Crystal; Symmetry; System; Method; Remark; Result; experiment
K₆Zn₃O; C2/m, No. 12; -; HSE03; -; calculated VBM–CBM gap 0.0 eV; -
Co₂NiCdN; P4/mmm, No. 123; -; r2SCAN; -; formation energy 0.0 eV/atom; -
YSc₃Al₄Pb₄; Cm, No. 8; -; rev-vdW-DF2; doubtful: it includes the strain energy of another functional's geometry; formation energy -0.2 eV/atom; -
Ta₂WRu; F-43m, No. 216; -; PBEsol; -; "elastic constant C44 103.7 GPa; VRH Poisson's ratio 0.314; isotropic aggregate VP 4.996 km s⁻¹; transverse wave speed cT in a polycrystalline solid 2.600 km s⁻¹; Debye temperature from elastic constants 344.3 K"; -
VIr₂Rh; P4/mmm, No. 123; -; HSE06; -; "elastic constant C13 232.7 GPa; elastic constant C33 566.6 GPa; elastic constant C44 283.5 GPa; VRH Poisson's ratio 0.223; isotropic aggregate VP 6.292 km s⁻¹; transverse wave speed cT in a polycrystalline solid 3.756 km s⁻¹"; -
Nb₅VN₃; Cm, No. 8; -; r2SCAN; -; "crystal density 7.926 g/cc; average nearest-neighbor distance 2.099 angstrom; unit cell dimension a 5.222 angstrom; b lattice parameter 9.099 angstrom; c 4.918 angstrom; interaxial angle β in the conventional cell 91.49 deg"; -
CaPbWO₆; P312, No. 149; -; r2SCAN; -; "lowest zone-center optical phonon frequency (negative if imaginary) -30.82 cm^-1; ⟨ε∞⟩ 4.950; n_avg (long-wavelength limit, mean over directions) 2.225; optical birefringence (extraordinary minus ordinary) -0.563"; -
Zr₃WO₈; P1, No. 1; -; PBEsol; -; electronic DOS in a window of about ±0.4 eV centered on the Fermi energy 0.377 states/eV per atom; -
Cd₆SeTe₅; R3, No. 146; -; PBEsol; -; Debye temperature from elastic constants 160.8 K; -
AlAuOSe; Cmme, No. 67; -; HSE06; without LO-TO splitting; ω_max(Γ) 570 cm^-1; -
Ti₂PdNi₃Al₂; P-4m2, No. 115; +3% shear, axes [001] and [100]; r2SCAN; -; lowest zone-center optical phonon frequency (negative if imaginary) 78.17 cm^-1; -
Hf₄SiC₂S; P-6m2, No. 187; -; PBEsol; -; compression modulus 179 GPa; -
alpha-SnS; Pnma, No. 62; at a pressure of 1 GPa; r2SCAN; -; "distance from tin to the furthest atom in its first coordination sphere 2.640 angstrom; dilatation ΔV/V -3.641 %"; -
TiAgF₆; P-1, No. 2; biaxially strained by +0.5% in the (001) plane; HSE06; -; calculated VBM–CBM gap 2.6 eV; -
Hf₂TiSe₆; C2/m, No. 12; -; rVV10; -; formation energy -1.2 eV/atom; -
Ti2TaSi6; C222; -; PET-OMAD-S (machine-learned potential); -; lowest zone-center optical phonon frequency (negative if imaginary) 109.6 cm^-1; -
Au₃In; Pm-3m, No. 221; -; PBEsol; without LO-TO splitting; ω_max(Γ) 138 cm^-1; -
TiMoNbIr; F-43m, No. 216; fixed TiTaNbIr cell; HISS; -; "electronic DOS in a window of about ±0.2 eV centered on the Fermi energy 0.257 states/eV per atom; average vF 2.869 10⁵ m/s"; -
MgSc₂SiO₆; R3, No. 146; -; SevenNet-0 (machine-learned potential); -; compression modulus 172 GPa; -
NbAg2Au; I4/mmm; -; PBEsol; -; formation energy 0.2 eV/atom; -
CsIrTe₂; R-3m, No. 166; -; PBEsol; -; atomic volume 30 Å³ per atom; -
Ti2MoAlN2; Imm2; at 12 GPa; PET-MAD-S 1.6 (machine-learned potential); -; lowest zone-center optical phonon frequency (negative if imaginary) 194.2 cm^-1; -
3R-MoS2; R3m; +1.5% uniaxial strain along [11-20]; r²SCAN+D3(BJ); -; "E(ε) − E(0) 2.461 meV atom⁻¹; tension-positive uniaxial stress 3.044 GPa"; -
chalcopyrite CdSnP₂; -; +4.5% shear, axes [001] and [100]; HSE06; -; "calculated Eg^dir 1.021 eV; E(ε) − E(0) 7.135 meV atom⁻¹; tangential stress 1.993 GPa"; unstrained CdSnP2 (chalcopyrite, I-42d): band gap 1.17 eV (298 K, direct)